Calculations on an H atom (neighbours Ga at 1.56 Å (which has 3 O); nearest O at 2.76 and 2.79 Å) at an O vacancy holding one H (charge 0; as H on metal; the missing O was bonded to 1 In, 1 Ga and 2 Zn; nearest metals Ga at 1.9 Å, Zn at 2.4 Å, Zn at 2.5 Å, In at 2.9 Å and Ga at 3.4 Å) in amorphous InGaZnO4 generated with a cooling rate of 270 K/ps with LAK on r2SCAN geometries (remark: a learned potential made the glass; this form is never the stable one in HSE06) yield a site-projected s spin magnetisation (PAW sphere) of 0.001 electrons.